- HfZr2NbN4 [R-3m], (11-20) surface, 4.8 Å film: DFT-HSE06 WF 3.22 eV